First-principles data

r2SCAN+rVV10 predicts that ordered Bi2Te0.5S2.5 [C2/m] has a 6s orbital population per Bi atom (occupied states) of 1.9, a Bi 6s-band center vs. VBM (occupied states) of -10.15 eV, a 6p orbital population per Bi atom (occupied states) of 2.2, a 5s orbital population per Te atom (occupied states) of 1.8, a Te 5s-band center vs. VBM (occupied states) of -10.82 eV and a 5p orbital population per Te atom (occupied states) of 4.4.

r2SCAN+U+rVV10 gives CsRbFe2I8 [C2/m] a 5p orbital population per Cs atom (occupied states) of 6.0, a Cs 5p-band center vs. VBM (occupied states) of -7.29 eV, a 4p orbital population per Rb atom (occupied states) of 6.0, a Rb 4p-band center vs. VBM (occupied states) of -10.38 eV, a 3d orbital population per Fe atom (occupied states) of 6.1 and a Fe 3d-band center vs. VBM (occupied states) of -5.44 eV.

r2SCAN+rVV10 predicts that ZrAg3RbS4 [P-43m] has a 4p orbital population per Rb atom (occupied states) of 6.0, a Rb 4p-band center vs. VBM (occupied states) of -10.21 eV, a 4d orbital population per Ag atom (occupied states) of 9.8, an Ag 4d-band center vs. VBM (occupied states) of -3.17 eV, a 4d orbital population per Zr atom (occupied states) of 2.9 and a 3p orbital population per S atom (occupied states) of 4.8.

r2SCAN meta-GGA gives Bi4AgF13 [I-4] a 4d orbital population per Ag atom (occupied states) of 9.9, an Ag 4d-band center vs. VBM (occupied states) of -0.29 eV, a 6s orbital population per Bi atom (occupied states) of 1.9, a Bi 6s-band center vs. VBM (occupied states) of -8.06 eV, a 6p orbital population per Bi atom (occupied states) of 1.0 and a Bi 6p-band center vs. VBM (occupied states) of -4.89 eV.

r2SCAN meta-GGA predicts that Sn6Ti10Si [P-31m] has a 3p orbital population per Si atom (occupied states) of 3.1 and a Si 3p-band center vs. E_F (occupied states) of -2.84 eV.

r2SCAN meta-GGA predicts that CdTi2 [I4/mmm] has a 3d orbital population per Ti atom (occupied states) of 3.0, a Ti 3d-band center vs. E_F (occupied states) of -1.35 eV, a 4d orbital population per Cd atom (occupied states) of 9.9 and a Cd 4d-band center vs. E_F (occupied states) of -9.12 eV.

r2SCAN meta-GGA gives Ti6PtGa [Pm-3] a 3d orbital population per Ti atom (occupied states) of 2.9, a Ti 3d-band center vs. E_F (occupied states) of -1.17 eV, a 5d orbital population per Pt atom (occupied states) of 8.8, a Pt 5d-band center vs. E_F (occupied states) of -4.09 eV, a 4s orbital population per Ga atom (occupied states) of 1.2 and a Ga 4s-band center vs. E_F (occupied states) of -6.92 eV.

r2SCAN meta-GGA gives Al2Pt2Y [P4/nmm] a 4d orbital population per Y atom (occupied states) of 1.9, an Y 4d-band center vs. E_F (occupied states) of -2.65 eV, a 5d orbital population per Pt atom (occupied states) of 9.0, a Pt 5d-band center vs. E_F (occupied states) of -4.07 eV, a 3p orbital population per Al atom (occupied states) of 2.2 and an Al 3p-band center vs. E_F (occupied states) of -3.54 eV.

r2SCAN+U gives FeNb3(PO4)6 [R3] a 3d orbital population per Fe atom (occupied states) of 5.5, a Fe 3d-band center vs. VBM (occupied states) of -5.38 eV, a 4d orbital population per Nb atom (occupied states) of 2.5, a Nb 4d-band center vs. VBM (occupied states) of -4.65 eV, a 3p orbital population per P atom (occupied states) of 1.0 and a P 3p-band center vs. VBM (occupied states) of -5.16 eV.

r2SCAN+rVV10 predicts that C13H12BF2N3 [P-1] has a 2p orbital population per C atom (occupied states) of 2.7, a C 2p-band center vs. VBM (occupied states) of -5.30 eV, a 1s orbital population per H atom (occupied states) of 0.7, a H 1s-band center vs. VBM (occupied states) of -6.08 eV, a 2p orbital population per B atom (occupied states) of 1.0 and a B 2p-band center vs. VBM (occupied states) of -7.38 eV.

r2SCAN meta-GGA predicts that Ca2InGe2 [P4/mbm] has a 5s orbital population per In atom (occupied states) of 1.3, an In 5s-band center vs. E_F (occupied states) of -5.62 eV, a 5p orbital population per In atom (occupied states) of 2.4, an In 5p-band center vs. E_F (occupied states) of -2.70 eV, a 4s orbital population per Ge atom (occupied states) of 1.5 and a Ge 4s-band center vs. E_F (occupied states) of -8.36 eV.

r2SCAN+rVV10 gives C18H14ClF3O2 [P2_1] a 3p orbital population per Cl atom (occupied states) of 5.1, a Cl 3p-band center vs. VBM (occupied states) of -3.14 eV, a 2p orbital population per F atom (occupied states) of 5.2 and a F 2p-band center vs. VBM (occupied states) of -6.38 eV.